Simulation summary

Q: What does PBEsol on HSE06 geometries give for S on O's site next to S on O's site in wurtzite ZnO (space group P63mc) (charge +1, spin 1/2, about Cs symmetry, nucleus: Zn with 3 O at 1.93 to 1.94 Å and 1 S at 2.34 Å, 2.34 Å from the atom with the most spin, mean of 2 alike) (remark: this charge is never the stable one)?
A: The ⁶⁷Zn quadrupolar coupling constant CQ is 24.8 MHz and the Voronoi spin population of the atom is 0.037 electrons.